1. Hf₂Pt₂GaBi (space group No. 122): r²SCAN shifted to the HSE06 gap with spin–orbit coupling theoretical absorption onset relative to the band gap 0.37 eV, direct absorption edge (α = 10 μm⁻¹) 1.77 eV, direct contribution to the absorption coefficient at 589 nm 20 per μm, theoretical maximum power conversion efficiency of a 0.5 μm thick solar cell from direct absorption 22.3 %
2. KNaOsCl₆ (space group No. 149): r²SCAN+rVV10 separation of the two highest valence bands in the VBM spin channel 0.48 eV
3. LiCuGa₂Se₄ (space group No. 121): r²SCAN E above hull 20 meV per atom, cohesive energy E_c 3.45 eV/atom, ρ 4.89 g/cm^3
4. CaZrFe₂Si₂C (space group No. 8): r²SCAN Ca 3d partial density of states at the Fermi level per eV per Ca atom 0.22, Zr 4d partial density of states at the Fermi level per eV per Zr atom 0.50, Fe 3d partial density of states at the Fermi level per eV per Fe atom 0.63, Si 3p partial density of states at the Fermi level per eV per Si atom 0.14, C 2p partial density of states at the Fermi level per eV per C atom 0.098
5. V₄WRu₃ (space group No. 47), 99Ru Mössbauer effect: r²SCAN ⟨δ⟩ relative to Ru metal 0.08 mm/s
6. Pt₂RhSb (space group No. 65), 121Sb Mössbauer effect: r²SCAN isomer shift (IS) at the Sb site relative to InSb 0.63 mm/s, Sb Mössbauer quadrupole coupling constant e²qQ 4.96 mm/s, V_zz at the Sb nucleus -11.3 ×10²¹ V/m², asymmetry parameter of the electric field gradient at Sb 0.22
7. RhAgSn₄ (space group No. 140): r²SCAN real dielectric function ε_1(633 nm) -4.0, ε_2 at 633 nm 30
8. C₁₆H₃₆Ag₂N₄O₅ (space group No. 5): r²SCAN+rVV10 elastic constant C44 4.5 GPa, elastic constant C55 6.9 GPa, elastic constant C66 0.9 GPa, elastic constant C15 2.5 GPa, elastic constant C25 1.6 GPa, elastic constant C35 1.6 GPa
9. RbNa₂PbF₈ (space group No. 10): r²SCAN shifted to the HSE06 gap n(0) 1.44, high-frequency dielectric constant 2.07, index of refraction at 589 nm 1.45, birefringence in the long-wavelength limit 0.112, birefringence Δn at 589 nm 0.130, Abbe number V_d 39
10. Pd3Te2Se6 (space group R-3): r²SCAN reflectance dip wavelength 460 nm, dip reflectivity R_dip 39 %
11. RbK3Cl4 (space group Pm-3m): r²SCAN+rVV10 shifted to the HSE06 gap direct absorption edge (α = 10 μm⁻¹) 7.23 eV, direct contribution to the absorption coefficient at 589 nm 0.00 per μm, theoretical maximum power conversion efficiency of a 0.5 μm thick solar cell from direct absorption 0.0 %
12. BaNiRh₂ (space group No. 160): r²SCAN Ba 5d partial density of states at the Fermi level per eV per Ba atom 0.13, Ni 3d partial density of states at the Fermi level per eV per Ni atom 1.70, Rh 4d partial density of states at the Fermi level per eV per Rh atom 0.81
13. CaNiCu₂Ga₄ (space group No. 166): r²SCAN unscreened plasma energy of the conduction electrons 5.73 eV, smallest principal Drude plasma energy ħω_p 1.53 eV, lowest plasmon excitation energy 13.73 eV, −ε_1/ε_2 at 633 nm 0.35, solar absorptance at zero transmittance 37 %, visible light transmittance of a 10 nm film 35 %
14. V₂Ru₅SiB₂ (space group No. 127): r²SCAN formation enthalpy -0.54 eV/atom
15. CsRbZrF₆ (space group No. 163): r²SCAN abs(C_Q) for Rb 13.6 MHz, maximum rubidium nuclear quadrupole resonance (NQR) frequency 6.81 MHz, V_zz at the Zr nucleus 3.31 ×10²¹ V/m², asymmetry parameter of the electric field gradient at Zr 0.00, abs(C_Q) for Zr 14.1 MHz, maximum zirconium nuclear quadrupole resonance (NQR) frequency 4.23 MHz
16. CaGaSn (space group P63/mmc): r²SCAN elastic constant C11 108 GPa, elastic constant C12 33.2 GPa, elastic constant C13 24.8 GPa, elastic constant C33 61.9 GPa, elastic constant C44 34.2 GPa
17. La₅Mg₂₄ (space group No. 217): r²SCAN elastic constant C11 63.2 GPa, elastic constant C12 20.8 GPa, elastic constant C44 12.5 GPa
18. L12 TaRh₃: r²SCAN elastic constant C11 449 GPa, elastic constant C12 206 GPa, elastic constant C44 203 GPa
19. In4SnS7 (space group Pc): r²SCAN+rVV10 elastic constant C11 61.3 GPa, elastic constant C12 17.8 GPa, elastic constant C13 13.0 GPa, elastic constant C22 43.7 GPa, elastic constant C23 12.3 GPa, elastic constant C33 49.1 GPa
20. Ca₂Pd₃Au₃ (space group No. 47): r²SCAN mean Bader atomic volume of calcium 11.4 Å³, mean Bader atomic volume of palladium 18.8 Å³, mean Bader atomic volume of gold 21.4 Å³
21. SrSc(BO₃)₂ (space group No. 148): r²SCAN Sr 4d partial density of states at the Fermi level per eV per Sr atom 0.063, Sc 3d partial density of states at the Fermi level per eV per Sc atom 0.14, B 2p partial density of states at the Fermi level per eV per B atom 0.010, O 2p partial density of states at the Fermi level per eV per O atom 0.90
22. SrPd₂GaSn (space group No. 129): r²SCAN abs(C_Q) for Ga 12.8 MHz, maximum gallium nuclear quadrupole resonance (NQR) frequency 6.41 MHz, V_zz at the Sn nucleus 1.77 ×10²¹ V/m², asymmetry parameter of the electric field gradient at Sn 0.00
23. Ba₄U₃S₁₀ (space group No. 139): r²SCAN+rVV10 U–S nearest-neighbor distance 2.62 angstrom, Ba–S nearest-neighbor distance 3.05 angstrom
24. Cs₂Tl₂IrO₄ (space group No. 12): r²SCAN+rVV10 shifted to the HSE06 gap refractive index at 589 nm for light polarized at 10° to a 2.33, RI at 589 nm (along b) 2.76, RI at 589 nm (close to the ab-plane normal) 3.28
25. HfPt₅Ge (space group No. 123): r²SCAN unscreened plasma energy of the conduction electrons 2.92 eV, smallest principal Drude plasma energy ħω_p 2.84 eV, lowest plasmon excitation energy 22.45 eV, solar absorptance at zero transmittance 44 %, visible light transmittance of a 10 nm film 11 %, hyperbolic bandwidth 0.00 eV
26. Ca₂Sc₄Sb₃O₂ (space group No. 139), 121Sb Mössbauer effect: r²SCAN average isomer shift relative to InSb 1.92 mm/s
27. Ba₂Pd₆GaB (space group No. 166): r²SCAN ε_2 at 0.5 eV excluding the intraband (Drude) term 36, ε_2 at 0.75 eV excluding the intraband (Drude) term 29, ε_2 at 1 eV excluding the intraband (Drude) term 30, ε_2 at 1.25 eV excluding the intraband (Drude) term 21, ε_2 at 1.5 eV excluding the intraband (Drude) term 14, ε_2 at 2 eV excluding the intraband (Drude) term 20
28. SrPt₂Si₂ (space group No. 129): r²SCAN elastic constant C11 196 GPa, elastic constant C12 64.3 GPa, elastic constant C13 107 GPa, elastic constant C33 180 GPa, elastic constant C44 66.7 GPa, elastic constant C66 17.2 GPa
29. ordered SrPt₂Sb₁.₅As₀.₅ (space group No. 115): r²SCAN real dielectric function ε_1(633 nm) -3.6, ε_2 at 633 nm 12
30. BaAuGa2 (space group R-3m): r²SCAN V_zz at the Ba nucleus -3.01 ×10²¹ V/m², asymmetry parameter of the electric field gradient at Ba 0.00, abs(C_Q) for Ba 17.2 MHz, maximum barium nuclear quadrupole resonance (NQR) frequency 8.59 MHz, V_zz at the Ga nucleus 1.99 ×10²¹ V/m², asymmetry parameter of the electric field gradient at Ga 0.00
31. Mo₃RuB₃ (space group No. 63): r²SCAN free-carrier plasma frequency 3.70 eV, root-mean-square Fermi velocity 3.19 ×10⁵ m/s, product of electrical resistivity ρ and carrier mean free path λ 12.6 ×10⁻¹⁶ Ω m², min. plasma freq. 3.43 eV, largest principal value of ω_p 4.06 eV, ρλ product along the best axis 11.1 ×10⁻¹⁶ Ω m²
32. Sc2Rh (space group I4/mcm): r²SCAN unscreened plasma energy of the conduction electrons 3.21 eV, smallest principal Drude plasma energy ħω_p 2.80 eV, lowest plasmon excitation energy 11.75 eV, −ε_1/ε_2 at 633 nm 0.03, solar absorptance at zero transmittance 45 %, visible light transmittance of a 10 nm film 33 %